{"compound": "TaSi2 (tantalum disilicide)", "space_group": "P6222", "system": "Cl bound to the Ta vacancy", "method": "RPBE on rescaled r²SCAN geometries", "remark": "not checked against measurements", "common logarithm of the vacancy content per matrix atom that puts half of the Cl in Cl–vacancy complexes at 100 °C": -53.8, "common logarithm of the vacancy content per matrix atom that puts half of the Cl in Cl–vacancy complexes at 400 °C": -30.1, "common logarithm of the vacancy content per matrix atom that puts half of the Cl in Cl–vacancy complexes at 800 °C": -19.1}
{"compound": "MoSi2 (molybdenum disilicide)", "space_group": "I4/mmm", "system": "Cl bound to the Si vacancy", "method": "RPBE on rescaled r²SCAN geometries", "remark": "not checked against measurements", "common logarithm of the vacancy content per matrix atom that puts half of the Cl in Cl–vacancy complexes at 100 °C": -86.3, "common logarithm of the vacancy content per matrix atom that puts half of the Cl in Cl–vacancy complexes at 400 °C": -48.0, "common logarithm of the vacancy content per matrix atom that puts half of the Cl in Cl–vacancy complexes at 800 °C": -30.1}